Calculated properties

## Pb$_2$La$_2$SO$_3$Cl$_2$ (Pm)
DFT-LDA results
remark: doubtful: it includes the strain energy of another functional's geometry
alloy formation enthalpy from the P21/m parent compounds LaPbO$_2$Cl and LaPbS$_2$Cl: 80.85 meV/atom